GGA-PBEsol gives MgSc2Ga2 (P4/mbm) (+1% biaxial strain in the (001) plane) (remark: doubtful) a strain energy of 0.610 meV atom⁻¹.
RPBE gives Ag3CdNiSe4 (P-43m) (↑↓↑↓ spin stacking of (110) planes) a volume per atom of 26.3 Å³/atom.
In experiments on InP (zincblende, F-43m), the Debye temperature is 321 K (0 K). GGA-PBE predicts that WZ indium phosphide has a Debye temperature (elastic) of 290.0 K.
r²SCAN predicts that Cu2CdSnO4 (P-3m1) has a density of electronic states g(E) within roughly 0.2 eV on either side of the Fermi level of 0.550 states/eV per atom and a maximum spin magnetic moment on a single atom of 0.000 Bohr magnetons.
GGA-PBEsol predicts that Ti2Zr3Al (R32) has a density of electronic states g(E) within roughly 0.2 eV on either side of the Fermi level of 1.101 states/eV per atom.
GGA-PBE predicts that Sc2PBr (P4/mmm) (under 4 GPa) has a volume per atom of 18.1 Å³/atom.
PBE+U predicts that Mo2WO9 (P-3m1) has a volume per atom of 13.9 Å³/atom.
Tersoff (force field) predicts that ordered Si0.5Ge0.5 (Cm) (ε_biax = -3% in the (010) plane, all other strains zero) has a strain energy of 27.24 meV atom⁻¹ and an average of the two in-plane principal stresses (tension taken as positive) of -7.314 GPa.
EAM (force field) predicts that Fe3Pt2Ni5 (C2/m) has a wavenumber of the lowest-lying optical phonon at the Brillouin zone centre (negative if imaginary) of 56.82 1/cm.
revTPSS gives Sn3CdO4 (P4mm) a density of electronic states g(E) within roughly 0.2 eV on either side of the Fermi level of 0.071 states/eV per atom.
GGA-PBEsol predicts that AsGa2AlN4 (P-4m2) (remark: doubtful) has a ΔHf of -0.30 eV/atom.
GGA-PBEsol gives a free-standing 2D crystal of platinum diselenide (+3% in-plane biaxial strain) a mean nearest-neighbour distance of 2.523 Å, a thickness between the outermost atoms of 2.473 Å, a shortest Pt–neighbor distance in the first coordination shell of 2.523 Å and a distance from Pt to its farthest first-shell neighbor of 2.523 Å.